First-principles data

r2SCAN ΔSCF on r2SCAN+rVV10 geometries gives a surface Zr atom (bonded to 5 O, and to O of the adsorbate; 1.0 Å below the adsorbate-free surface's top heavy atom) beside intact adsorbed acetone on bare monoclinic ZrO2(-111) (coverage 0.75 per nm²) (remark: its lab check passed, but had no case like this; its calibration, in a metal, may not carry over; a bond of the surface opens; less sure for a transition metal in a compound) a Zr 3d5/2 BE (vs. E_vac of the adsorbate-free surface, one-point calibration to experiment) of 186.45 eV.